Simulation summary

When fcc Al(111) / ≈10 Å melt-quenched a-TaN / fcc Al(111) (mean of 3 small samples, listed from the bottom up, close-packed rows parallel, the two leads twinned) is calculated with r2SCAN (remark: this method missed its lab check; a learned potential made the glass; the film is partly ordered), the rigid work of separation at the weakest rigid cut is 1.78 J/m². We ran r2SCAN on the Si-terminated fluorite CoSi2(111) / about 10 Å of melt-quenched TaN / Si-terminated fluorite CoSi2(111) junction (lowest-energy of 3 small models, layers bottom-up, close-packed directions parallel, leads aligned) (remark: this method missed its lab check; a learned potential made the glass) and found that its rigid work of separation at the weakest rigid cut is 3.33 J/m², its relaxed work of separation at the weakest rigid cut is 2.75 J/m², its rigid work of separation (between the lower CoSi2 and the TaN) is 3.33 J/m² and its rigid work of separation (between the TaN and the upper CoSi2) is 4.33 J/m².